We ran transition-state theory on optB88-vdW//r²SCAN+rVV10 on the reaction [C4H10O3P]* + Mo(PhEt)2 → [C4H10O3P]Mo(PhEt)* + PhEt (Mo(PhEt)2 = bis(ethylbenzene)molybdenum) at a full inhibitor layer of butylphosphonic acid (bound by BuPO3H2 + OH* → PC4H10O3* + H2O; 3.4 per nm²), less one molecule per cell, on a-SiO2 with an OH site density of 4.1 sites/nm² (1.45 nm² cell, gas at 10 Pa) (remark: not checked against measurements; no saddle was found; one patch of a glass that a learned potential made; the products lie above the transition state; the slab has a lower form; with estimated vibrations) and found that its log10 of the net rate per site in s⁻¹, ignoring competing reactions (150 °C) is -22.8 and its log10 of the net rate per site in s⁻¹, ignoring competing reactions (350 °C) is -13.9.

We ran transition-state theory on rev-vdW-DF2//r²SCAN+rVV10 on the reaction Ru(EtCp)2 → C14H17Ru* + H* (by C-H scission; Ru(EtCp)2 = bis(ethylcyclopentadienyl)ruthenium) at a full inhibitor layer of (dimethylamino)trimethylsilane (bound by SiMe3(NMe2) → SiC5H14N* + ½ H2; 2.0 per nm²) on clean Cu(100) surface (1.01 nm² cell, gas at 10 Pa) (remark: not checked against measurements; assumes that the H is carried off; crowded by its periodic images; with estimated vibrations) and found that its log10 of the net rate per site in s⁻¹, ignoring competing reactions (150 °C) is -16.5, its log10 of the net rate per site in s⁻¹, ignoring competing reactions (250 °C) is -13.5 and its log10 of the net rate per site in s⁻¹, ignoring competing reactions (350 °C) is -11.4.

When the reaction O-[C6H12BO2]* + Hf(NMe2)4 → O-Hf(NMe2)3* + [C6H12BO2]NMe2 (Hf(NMe2)4 = tetrakis(dimethylamido)hafnium) at a full inhibitor layer of pinacolborane (bound by HBpin + H* → BC6H12O2* + H2; 3.3 per nm²), less one molecule per cell, on a-HfO2 with an OH site density of 6.7 sites/nm² (1.19 nm² cell, gas at 10 Pa) is calculated with transition-state theory on ωB97M-V//r²SCAN+rVV10 (remark: not checked against measurements; from a constrained structure, not a true saddle; one patch of a glass that a learned potential made; the true top may be higher; with estimated vibrations), the log10 of the net rate per site in s⁻¹, ignoring competing reactions (150 °C) is -10.4, the log10 of the net rate per site in s⁻¹, ignoring competing reactions (250 °C) is -9.9 and the log10 of the net rate per site in s⁻¹, ignoring competing reactions (350 °C) is -9.5.

We ran transition-state theory on optB88-vdW//r²SCAN+rVV10 on the reaction Mo(CO)6 → Mo(CO)5* + CO* at a full inhibitor layer of thiophene (bound by thiophene → C4H3S* + ½ H2; 3.9 per nm²), less one molecule per cell, on bare TiN(100) surface (1.78 nm² cell, gas at 10 Pa) (remark: not checked against measurements; other bonds change too; the inhibitors move aside, over an unknown barrier; the product can fall back, so it assumes a further step that takes 1 s; with estimated vibrations) and found that its log10 of the net rate per site in s⁻¹, ignoring competing reactions (150 °C) is -3.9, its log10 of the net rate per site in s⁻¹, ignoring competing reactions (250 °C) is -6.1 and its log10 of the net rate per site in s⁻¹, ignoring competing reactions (350 °C) is -7.7.

When the reaction Mo(CO)6 → Mo(CO)5* + CO* on (2×1) oxygen-covered W(110) surface (½ ML in threefold sites) (1.13 nm² cell, gas at 10 Pa) is calculated with transition-state theory on r²SCAN+rVV10 (remark: this method missed its lab check on sticking probabilities; a bond of the adsorbed molecule is much longer than in the gas; the product can fall back, so it assumes a further step that takes 1 s), the log10 of the net rate per site in s⁻¹, ignoring competing reactions (150 °C) is 1.3, the log10 of the net rate per site in s⁻¹, ignoring competing reactions (250 °C) is -1.8, the log10 of the net rate per site in s⁻¹, ignoring competing reactions (350 °C) is -3.8 and the log10 of the net rate per site in s⁻¹, ignoring competing reactions (450 °C) is -5.3.

When the reaction [C5H14NSi]* + HfCl4 → Cl* + [C5H14NSi]HfCl3* at a full inhibitor layer of (dimethylamino)trimethylsilane (bound by SiMe3(NMe2) → SiC5H14N* + ½ H2; 2.2 per nm²) on clean Ru(10-10) surface (0.92 nm² cell, gas at 10 Pa) is calculated with transition-state theory on r²SCAN+rVV10 (remark: not checked against measurements; a product has no bond to the surface, and might desorb; from a constrained structure, not a true saddle; its electronic state is in doubt; r2SCAN+rVV10's magnetism here may be an artefact; the product can fall back, so it assumes a further step that takes 1 s; with estimated vibrations), the log10 of the net rate per site in s⁻¹, ignoring competing reactions (150 °C) is -8.5, the log10 of the net rate per site in s⁻¹, ignoring competing reactions (250 °C) is -9.4 and the log10 of the net rate per site in s⁻¹, ignoring competing reactions (350 °C) is -10.0.

When the reaction [C5H4N]* + MoO2Cl2 → Cl* + [C5H4N]MoO2Cl* at a full inhibitor layer of pyridine (bound by pyridine → C5H4N* + ½ H2; 4.6 per nm²) on bare Mo(110) (1.54 nm² cell, gas at 10 Pa) is calculated with transition-state theory on rev-vdW-DF2//r²SCAN+rVV10 (remark: not checked against measurements; from a constrained structure, not a true saddle; the adsorbed precursor is ionized, so this holds only at about one per cell; the product can fall back, so it assumes a further step that takes 1 s; with estimated vibrations), the log10 of the net rate per site in s⁻¹, ignoring competing reactions (250 °C) is -12.4, the log10 of the net rate per site in s⁻¹, ignoring competing reactions (400 °C) is -12.8 and the log10 of the net rate per site in s⁻¹, ignoring competing reactions (550 °C) is -13.1.